gaseous As4 (name: tetraarsenic) was studied in ωB97X-D3(BJ), where its harmonic wavenumber (mode 1 of 6 in ascending order) equals 232 cm-1, its harmonic wavenumber (mode 2 of 6 in ascending order) equals 232 cm-1, its harmonic wavenumber (mode 3 of 6 in ascending order) equals 299 cm-1, its harmonic wavenumber (mode 4 of 6 in ascending order) equals 299 cm-1, its harmonic wavenumber (mode 5 of 6 in ascending order) equals 299 cm-1 and its harmonic wavenumber (mode 6 of 6 in ascending order) equals 402 cm-1.